We ran r2SCAN on the 13 non-hydroxyl O atoms (those within 4 Å of the defect) at interstitial H (charge -1; as a hydroxyl; nearest metals Ga at 2.3 Å, Ga at 2.5 Å, Ga at 2.5 Å, Zn at 3.0 Å and Zn at 3.5 Å) in amorphous GaZnO_x (Ga/Zn = 1/2) (remark: not checked against measurements; a learned potential made the glass; metals trap two of the electrons, and in HSE06 such forms are almost never as stable as charge +1; without the cell's charged background, about 0.2 eV higher per unit of positive charge) and found that its mean initial-state O 1s binding-energy shift (relative to the same atoms without the defect) is -0.12 eV. We ran r2SCAN on the 12 non-hydroxyl O atoms (those within 4 Å of the defect) at interstitial H (charge -1; as a hydroxyl; nearest metals Ga at 2.5 Å, Zn at 2.6 Å, Zn at 2.6 Å, Zn at 2.9 Å and Ga at 2.9 Å) in amorphous indium gallium zinc oxide with an atomic ratio of In:Ga:Zn = 1:1:4 (remark: not checked against measurements; a learned potential made the glass; it may ionize in a larger cell; metals trap two of the electrons, and in HSE06 such forms are almost never as stable as charge +1; without the cell's charged background, about 0.2 eV higher per unit of positive charge) and found that its mean initial-state O 1s binding-energy shift (relative to the same atoms without the defect) is -0.10 eV. When the 19 O atoms (those within 4 Å of the defect) at an O vacancy with one H 2.4 Å away (charge -1; as H on metal; the missing O was bonded to 4 Ga; the metals nearest to the vacant site are Ga at 1.2 Å, Ga at 1.5 Å, Ga at 3.2 Å, Ga at 3.4 Å and Ga at 3.4 Å) in amorphous-phase Ga2O3 is calculated with r2SCAN (remark: not checked against measurements; a learned potential made the glass; metals trap two of the electrons; without the cell's charged background, about 0.2 eV higher per unit of positive charge), the mean initial-state O 1s binding-energy shift (relative to the same atoms without the defect) is -0.07 eV. When the 10 non-hydroxyl O atoms (those within 4 Å of the defect) at interstitial H (charge -1; as a hydroxyl; nearest metals Zn at 2.3 Å, Zn at 2.4 Å, Ga at 2.7 Å, Zn at 2.9 Å and Ga at 3.0 Å) in amorphous In-Ga-Zn oxide (In:Ga:Zn = 2:1:3) is calculated with r2SCAN (remark: not checked against measurements; a learned potential made the glass; it may ionize in a larger cell; metals trap two of the electrons, and in HSE06 such forms are almost never as stable as charge +1; without the cell's charged background, about 0.2 eV higher per unit of positive charge), the mean initial-state O 1s binding-energy shift (relative to the same atoms without the defect) is -0.15 eV. When the 13 O atoms (those within 4 Å of the defect) at interstitial H (charge -1; as H on metal; nearest metals In at 1.8 Å, In at 3.1 Å, In at 3.4 Å, In at 3.5 Å and In at 3.5 Å) in amorphous indium gallium zinc oxide with an atomic ratio of In:Ga:Zn = 4:1:1 is calculated with r2SCAN (remark: not checked against measurements; a learned potential made the glass; usually not the lowest form at this charge; without the cell's charged background, about 0.2 eV higher per unit of positive charge), the mean initial-state O 1s binding-energy shift (relative to the same atoms without the defect) is -0.08 eV. When the 12 O atoms (those within 4 Å of the defect) at an O vacancy (charge 0; the missing O was bonded to 2 Ga and 1 Zn; nearest metals Ga at 1.6 Å, Ga at 1.9 Å, Zn at 2.6 Å, Ga at 3.0 Å and Ga at 3.1 Å) in amorphous In-Ga-Zn oxide (In:Ga:Zn = 1:2:1) is calculated with r2SCAN (remark: not checked against measurements; a learned potential made the glass), the mean initial-state O 1s binding-energy shift (relative to the same atoms without the defect) is 0.03 eV. When the 13 non-hydroxyl O atoms (those within 4 Å of the defect) at interstitial H (charge -1; as a hydroxyl; nearest metals Ga at 2.4 Å, In at 2.5 Å, Ga at 2.7 Å, Zn at 2.7 Å and In at 2.7 Å) in amorphous indium gallium zinc oxide with an atomic ratio of In:Ga:Zn = 2:1:1 is calculated with r2SCAN (remark: not checked against measurements; a learned potential made the glass; metals trap two of the electrons, and in HSE06 such forms are almost never as stable as charge +1; includes a lasting rearrangement of the glass; without the cell's charged background, about 0.2 eV higher per unit of positive charge), the mean initial-state O 1s binding-energy shift (relative to the same atoms without the defect) is -0.05 eV. When the 16 O atoms (those within 4 Å of the defect) at an O vacancy with one H 2.1 Å away (charge -1; as H on metal; the missing O was bonded to 2 Ga and 1 Zn; the metals nearest to the vacant site are Ga at 1.4 Å, Ga at 1.4 Å, Zn at 2.1 Å, In at 3.1 Å and Zn at 3.1 Å) in amorphous In-Ga-Zn oxide (In:Ga:Zn = 1:1:2) is calculated with r2SCAN (remark: not checked against measurements; a learned potential made the glass; metals trap two of the electrons, and in HSE06 such forms are almost never as stable as charge +1; without the cell's charged background, about 0.2 eV higher per unit of positive charge), the mean initial-state O 1s binding-energy shift (relative to the same atoms without the defect) is -0.09 eV. When the 12 non-hydroxyl O atoms (those within 4 Å of the defect) at interstitial H (charge +1; as a hydroxyl; nearest metals Ga at 2.3 Å, In at 2.7 Å, In at 2.7 Å, In at 2.9 Å and In at 2.9 Å) in amorphous indium gallium zinc oxide with an atomic ratio of In:Ga:Zn = 3:1:2 is calculated with r2SCAN (remark: not checked against measurements; a learned potential made the glass; includes a lasting rearrangement of the glass; without the cell's charged background, about 0.2 eV higher per unit of positive charge), the mean initial-state O 1s binding-energy shift (relative to the same atoms without the defect) is 0.04 eV. When the 21 non-hydroxyl O atoms (those within 4 Å of the defect) at an O vacancy holding two H (charge +2; as one H on metal and a hydroxyl; the missing O was bonded to 2 In and 2 Zn; nearest metals Zn at 1.9 Å, In at 2.4 Å, Zn at 2.7 Å, In at 2.7 Å and Zn at 3.1 Å) in amorphous InZnO_x (In/Zn = 1/2) is calculated with r2SCAN (remark: not checked against measurements; a learned potential made the glass; without the cell's charged background, about 0.2 eV higher per unit of positive charge), the mean initial-state O 1s binding-energy shift (relative to the same atoms without the defect) is 0.13 eV. We ran r2SCAN on the 16 non-hydroxyl O atoms (those within 4 Å of the defect) at interstitial H (charge +1; as a hydroxyl; nearest metals Ga at 2.4 Å, Ga at 2.4 Å, Ga at 2.7 Å, In at 3.1 Å and Ga at 3.1 Å) in amorphous In-Ga-Zn oxide (In:Ga:Zn = 1:4:1) (remark: not checked against measurements; a learned potential made the glass; without the cell's charged background, about 0.2 eV higher per unit of positive charge) and found that its mean initial-state O 1s binding-energy shift (relative to the same atoms without the defect) is 0.22 eV. We ran r2SCAN on the 11 O atoms (those within 4 Å of the defect) at an O vacancy (charge +2; the missing O was bonded to 2 In and 1 Ga; nearest metals Ga at 2.1 Å, In at 2.3 Å, In at 2.4 Å, In at 3.4 Å and In at 3.6 Å) in amorphous InGaO_x (In/Ga = 2/1) (remark: not checked against measurements; a learned potential made the glass; without the cell's charged background, about 0.2 eV higher per unit of positive charge) and found that its mean initial-state O 1s binding-energy shift (relative to the same atoms without the defect) is 0.15 eV. We ran r2SCAN on the 14 non-hydroxyl O atoms (those within 4 Å of the defect) at interstitial H (charge +1; as a hydroxyl; nearest metals Ga at 2.4 Å, Ga at 2.5 Å, Ga at 2.6 Å, Ga at 3.0 Å and Ga at 3.4 Å) in amorphous InGaO_x (In/Ga = 1/5) (remark: not checked against measurements; a learned potential made the glass; without the cell's charged background, about 0.2 eV higher per unit of positive charge) and found that its mean initial-state O 1s binding-energy shift (relative to the same atoms without the defect) is 0.06 eV. We ran r2SCAN on the 12 O atoms (those within 4 Å of the defect) at an O vacancy (charge 0; the missing O was bonded to 3 Ga; nearest metals Ga at 1.5 Å, Ga at 1.6 Å, Ga at 2.4 Å, In at 3.4 Å and Ga at 3.4 Å) in amorphous In-Ga oxide (In:Ga = 1:1) (remark: not checked against measurements; a learned potential made the glass) and found that its mean initial-state O 1s binding-energy shift (relative to the same atoms without the defect) is 0.00 eV. When the 13 non-hydroxyl O atoms (those within 4 Å of the defect) at interstitial H (charge +1; as a hydroxyl; nearest metals Zn at 2.2 Å, Zn at 2.3 Å, Zn at 2.4 Å, Zn at 2.5 Å and Zn at 2.6 Å) in amorphous InZnO_x (In/Zn = 1/5) is calculated with r2SCAN (remark: not checked against measurements; a learned potential made the glass; without the cell's charged background, about 0.2 eV higher per unit of positive charge), the mean initial-state O 1s binding-energy shift (relative to the same atoms without the defect) is 0.04 eV. We ran r2SCAN on the 14 non-hydroxyl O atoms (those within 4 Å of the defect) at two interstitial H from a split H2 (charge 0; as one H on metal and a hydroxyl; the metals nearest to either H are Zn at 1.6 Å, In at 2.7 Å, In at 2.8 Å, Zn at 2.8 Å and In at 3.1 Å) in amorphous indium gallium zinc oxide with an atomic ratio of In:Ga:Zn = 2:1:2 (remark: not checked against measurements; a learned potential made the glass) and found that its mean initial-state O 1s binding-energy shift (relative to the same atoms without the defect) is -0.04 eV.